Simulation summary

We ran LC-ωPBE-D3(BJ)/SMD//B3LYP-D4 on wet-chemical oxidation of the Ge-Ge bond in the germanium model cluster GeH(OH)₂-GeH₃ by aqueous H₂O₂ containing HF (3 additional explicit waters, 1 M preassociated etchant, alternative (not the lowest) path, multistep oxidation) (remark: this method missed its lab check; ωB97M-V's barriers for Ge and SiGe are far above those from measured etch rates) and found that its largest free energy barrier at 25 °C measured from the reactants or any preceding minimum is 146.9 kJ mol⁻¹.
We ran ωB97M-V/SMD//B3LYP-D4 on Ga–O bond cleavage in Ga(OH)₂(H₂O)-OGa(OH)₂(H₂O) (a cluster model of Ga₂O₃) by HBr in aqueous solution (pathway with the new ligand coordinating to the metal first, 3 additional explicit waters, preformed etchant complex at 1 mol/L) (remark: this method missed its lab check; includes the metal's uptake of water; the metal may hold too few waters; forms with a further bridge, which can be much lower, were left out) and found that its reactant-complex free energy at 25 °C, referenced to the free reactants is -41.4 kJ mol⁻¹ and its free energy of TS1 (Ga–Br formation with H transfer) relative to the isolated reactants at 25 °C is -29.8 kJ mol⁻¹.